First-principles data

formula & symmetry & case & lab value & theory & result \\
\hline
Ga3AlN3P & R3m & -0.5% biaxial strain in the (0001) plane & - & B3PW91 & calculated lowest direct bandgap 1.298 eV \\
As2S7 & P-1 & - & - & PBE0 & calculated lowest direct bandgap 2.839 eV \\
SrTl2Se2O8 & R-3m & - & - & HSE06 & calculated lowest direct bandgap 5.678 eV; hole effective mass m$_{h}$* harmonically averaged over directions 2.090 m₀ \\
4H-SiC & P6$_{3}$mc & +3% shear strain between [1-100] and [11-20] & unstrained SiC (3C, F-43m): smallest direct gap 6.0 eV (298 K) & BLYP & calculated lowest direct bandgap 3.536 eV \\